We ran DFT (PBE) on SnSiO4 in I4_1/amd and found that its hole mass (harmonic mean over directions) is 2.512 m_e.

We ran PBE+D3(BJ) on Al2AsSb in P-4m2 and found that its hole mass (harmonic mean over directions) is 0.193 m_e, its shear modulus (Hill average) is 33.88 GPa, its Young's modulus (Hill average) is 86.05 GPa, its elastic constant C11 is 114.6 GPa and its elastic constant C12 is 25.65 GPa.

When InAlP2 in P3m1 (-0.8% equibiaxial strain in (0001)) is calculated with GLLB-SC, the hole mass (harmonic mean over directions) is 0.361 m_e.

We ran LAK on zinc-blende AlSb and found that its hole mass (harmonic mean over directions) is 0.193 m_e. As measured, it has a hole mass of 0.4 m_e (zincblende, 300 K).

When SrMg2N2 in P-3m1 (+1.6% equibiaxial strain in (0001)) is calculated with r2SCAN meta-GGA, the hole mass (harmonic mean over directions) is 0.487 m_e, the energy relative to the unstrained cell is 4.837 meV/atom and the mean in-plane stress, positive in tension is 3.414 GPa.

When rock-salt NaCl in Fm-3m (at 2 GPa) is calculated with revPBE, the hole mass (harmonic mean over directions) is 1.240 m_e.

We ran GLLB-SC on rock-salt SrTe (+2.4% equibiaxial strain in (110)) and found that its hole mass (harmonic mean over directions) is 0.417 m_e.

We ran DFT-LDA on Sc2GaN3 in I4/mmm (remark: doubtful: the gap is so narrow that the bands may be inverted) and found that its hole mass (harmonic mean over directions) is 0.344 m_e.

When zinc-blende GaP in F-43m (+1.6% biaxial strain in the (001) plane) is calculated with DFT (PBE), the hole mass (harmonic mean over directions) is 0.182 m_e, the energy relative to the unstrained cell is 4.307 meV/atom and the mean in-plane stress, positive in tension is 2.021 GPa. Measurements on unstrained GaP (F-43m) find a hole mass of 0.6 m_e (weighted average).

When BeZnSeTe in P3m1 is calculated with DFT (PBEsol), the hole mass (harmonic mean over directions) is 0.322 m_e, the shear modulus (Hill average) is 33.83 GPa, the Young's modulus (Hill average) is 86.13 GPa, the elastic constant C11 is 110.8 GPa and the elastic constant C12 is 42.13 GPa.

When strontiofluorite (SrF2) (+1.5% equibiaxial strain in (110), other strain components zero) is calculated with WC (remark: doubtful), the hole mass (harmonic mean over directions) is 2.186 m_e.

We ran DFT (PBEsol) on InAl2N3 in P3m1 (remark: doubtful) and found that its hole mass (harmonic mean over directions) is 0.536 m_e.

When rock-salt MgS in Fm-3m (+2% equibiaxial strain in (001)) is calculated with MS2, the hole mass (harmonic mean over directions) is 0.528 m_e, the energy relative to the unstrained cell is 6.613 meV/atom and the mean in-plane stress, positive in tension is 3.079 GPa.

We ran DFT (PBE) on B3 ZnO and found that its hole mass (harmonic mean over directions) is 0.350 m_e. As measured, ZnO (P63mc) has a hole mass of 0.59 m_e (overall value).

We ran DFT (PBE) on InCl in Fm-3m and found that its hole mass (harmonic mean over directions) is 0.334 m_e.

When BaS3 in P-42_1m is calculated with SCAN, the hole mass (harmonic mean over directions) is 0.957 m_e.

When cubic Li3Sb (+0.8% equibiaxial strain in (001)) is calculated with DFT-LDA, the hole mass (harmonic mean over directions) is 0.276 m_e, the energy relative to the unstrained cell is 0.311 meV/atom and the mean in-plane stress, positive in tension is 0.391 GPa.

We ran GLLB-SC on CaCN2 in R-3m (+1.6% equibiaxial strain in (0001)) and found that its hole mass (harmonic mean over directions) is 1.185 m_e.

We ran DFT (PBEsol) on ScInAl2N4 in R3m and found that its hole mass (harmonic mean over directions) is 0.693 m_e, its shear modulus (Hill average) is 139.3 GPa, its Young's modulus (Hill average) is 345.9 GPa, its elastic constant C11 is 430.5 GPa and its elastic constant C12 is 138.8 GPa.

When SrAlGeH in P3m1 is calculated with DFT (PBEsol), the hole mass (harmonic mean over directions) is 0.583 m_e, the shear modulus (Hill average) is 42.28 GPa, the Young's modulus (Hill average) is 100.1 GPa, the elastic constant C11 is 145.1 GPa and the elastic constant C12 is 38.87 GPa.

We ran DFT (PBEsol) on C in Fd-3m (-2% equibiaxial strain in (001)) and found that its hole mass (harmonic mean over directions) is 0.330 m_e and its mean in-plane stress, positive in tension is -25.26 GPa. As measured, unstrained C (diamond, Fd-3m) has a hole mass of 0.75 m_e (Hall effective mass).

When GaAlN2 in R3m is calculated with r2SCAN meta-GGA, the hole mass (harmonic mean over directions) is 0.525 m_e.

When LiBaAs in P-6m2 (at 1.5 GPa) is calculated with DFT-LDA, the hole mass (harmonic mean over directions) is 0.127 m_e.

When cubic BAs in F-43m (+3% biaxial strain in the (001) plane, other dimensions held) is calculated with GFN1-xTB (tight binding), the hole mass (harmonic mean over directions) is 0.192 m_e, the energy relative to the unstrained cell is 25.76 meV/atom and the mean in-plane stress, positive in tension is 9.782 GPa.

We ran r2SCAN meta-GGA on YAlN2 in P3m1 (-3% equibiaxial strain in (0001)) and found that its hole mass (harmonic mean over directions) is 1.102 m_e.

We ran DFT (PBE) on K2PdC2 in P-3m1 (+1.5% [0001] uniaxial strain) (remark: doubtful) and found that its hole mass (harmonic mean over directions) is 0.786 m_e.

When InI in Cmcm (external pressure of 1 GPa) is calculated with DFT (PBEsol), the hole mass (harmonic mean over directions) is 0.158 m_e, the shear modulus (Hill average) is 13.00 GPa, the Young's modulus (Hill average) is 33.58 GPa, the Poisson's ratio (Hill average) is 0.292 and the longitudinal speed of sound in a polycrystal is 2.705 km/s.

We ran DFT-LDA on CuAu-ordered InGaP2 (-2% equibiaxial strain in (001)) and found that its hole mass (harmonic mean over directions) is 0.167 m_e, its energy relative to the unstrained cell is 6.753 meV/atom and its mean in-plane stress, positive in tension is -2.486 GPa.

We ran DFT (PBEsol) on MgCN2 in R-3m (-1.2% equibiaxial strain in (0001)) and found that its hole mass (harmonic mean over directions) is 1.156 m_e, its shear modulus (Hill average) is 24.07 GPa, its Young's modulus (Hill average) is 67.32 GPa, its elastic constant C11 is 159.2 GPa and its elastic constant C12 is 50.87 GPa.

When MgHgS2 in P-4m2 (-1% biaxial strain in the (001) plane) is calculated with DFT (PBEsol), the hole mass (harmonic mean over directions) is 0.336 m_e, the shear modulus (Hill average) is 16.13 GPa, the Young's modulus (Hill average) is 44.41 GPa, the elastic constant C11 is 89.47 GPa and the elastic constant C12 is 39.44 GPa.

When NaI in Fm-3m (at 1 GPa) is calculated with DFT (PBEsol), the hole mass (harmonic mean over directions) is 0.691 m_e, the shear modulus (Hill average) is 10.81 GPa, the Young's modulus (Hill average) is 27.92 GPa, the elastic constant C11 is 48.11 GPa and the elastic constant C12 is 9.35 GPa. As measured, NaI (Fm-3m) at ambient pressure has a shear modulus of 8.4 GPa. As measured, NaI (NaCl structure, Fm-3m) at ambient pressure has a Young's modulus of 21.85 GPa (polycrystal, 298 K, Voigt-Reuss-Hill average of single-crystal constants, from single-crystal elastic constants). As measured, NaI (cubic, Fm-3m) at ambient pressure has a C11 of 30.07 GPa (single crystal, 300 K) and a C12 of 9 GPa (single crystal, 298 K).

When MgCdSe2 in R-3m is calculated with GLLB-SC (remark: doubtful), the hole mass (harmonic mean over directions) is 0.992 m_e.